compound	symmetry	case	functional	remark	result
Ag2N2C2SO	Pm	-	TASK	doubtful	directional harmonic mean hole mass ⟨1/mh*⟩⁻¹ 0.795 m0
rubidium tetrafluoromanganate(II) (Rb₂MnF₄)	Fmmm	-	DFT-LDA	doubtful	directional harmonic mean hole mass ⟨1/mh*⟩⁻¹ 7.666 m0
C5H6IN3O2	P212121	at 0.5 GPa	rVV10	doubtful	directional harmonic mean hole mass ⟨1/mh*⟩⁻¹ 8.289 m0
thallium nitrite (TlNO₂)	P3₁21	biaxially strained by +2.4% in the (0001) plane	SG4	doubtful	directional harmonic mean hole mass ⟨1/mh*⟩⁻¹ 1.646 m0
strontium pyrotantalate (Sr₂Ta₂O₇)	Cmc2₁	biaxially strained by +1% in the (001) plane	GGA-PBEsol	doubtful	directional harmonic mean hole mass ⟨1/mh*⟩⁻¹ 1.789 m0
PbAg₂C₂O₆	P3̄	lattice fixed to that of CaAg₂C₂O₆	rev-vdW-DF2	-	directional harmonic mean hole mass ⟨1/mh*⟩⁻¹ 3.264 m0
magnesium sulfide (MgS)	P3m1	-	WC	-	directional harmonic mean hole mass ⟨1/mh*⟩⁻¹ 0.835 m0
sodium silver iodide Na₄AgI₅	R3̄m	-	mBJ	-	directional harmonic mean hole mass ⟨1/mh*⟩⁻¹ 1.504 m0
BTe	Fmm2	-	rev-vdW-DF2	doubtful	directional harmonic mean hole mass ⟨1/mh*⟩⁻¹ 0.285 m0
Sr₂ZrO₂Te₂	I4/mmm	-	DFT-LDA	-	directional harmonic mean hole mass ⟨1/mh*⟩⁻¹ 0.235 m0; arithmetic mean of the Voigt and Reuss shear moduli 48.31 GPa; isotropic Young's modulus in the Voigt–Reuss–Hill (VRH) scheme 117.0 GPa; C11 181.5 GPa; C12 80.08 GPa
tungsten ditelluride (WTe₂)	P6̄m2	biaxially strained by -1% in the (0001) plane	rev-vdW-DF2	-	directional harmonic mean hole mass ⟨1/mh*⟩⁻¹ 0.664 m0; strain energy 2.480 meV/atom; mean in-plane normal stress in the tension-positive convention -1.516 GPa
BaGe₃Te₄	Pm	biaxially strained by +1.5% in the (100) plane	TASK	-	directional harmonic mean hole mass ⟨1/mh*⟩⁻¹ 0.377 m0
BaNiO2	Cmcm	+2.4% biaxial strain in the (100) plane	DFT-LDA	doubtful	directional harmonic mean hole mass ⟨1/mh*⟩⁻¹ 1.535 m0
C₁₈H₁₀Cl₂	P1̄	under an applied pressure of 6 GPa	r2SCAN+D3(BJ)	doubtful: two programs disagree under rVV10	directional harmonic mean hole mass ⟨1/mh*⟩⁻¹ 1.762 m0
MgZrCoIn	F-43m	-	DFT-LDA	-	directional harmonic mean hole mass ⟨1/mh*⟩⁻¹ 1.109 m0; arithmetic mean of the Voigt and Reuss shear moduli 53.34 GPa; isotropic Young's modulus in the Voigt–Reuss–Hill (VRH) scheme 140.4 GPa; C11 171.5 GPa; C12 105.4 GPa
GaAl₇Sb₂As₆	Pm	-	r²SCAN	-	directional harmonic mean hole mass ⟨1/mh*⟩⁻¹ 0.238 m0